| Formula | Space group | Theory | Result |
|---|---|---|---|
| monoclinic Y2NiZnO6 | C2/m, #12 | DFT (PBEsol) | formation enthalpy -2.33 eV atom⁻¹ |
| orthorhombic KCNS | - | DFT (PBEsol) | calculated direct band gap 4.003 eV |
| tetragonal Hf2AuNiCu2In2 | P-4m2, #115 | r²SCAN+rVV10 | formation enthalpy -0.35 eV atom⁻¹ |
| trigonal Sb2B2P3As | P3m1, #156 | rSCAN | formation enthalpy 0.05 eV atom⁻¹ |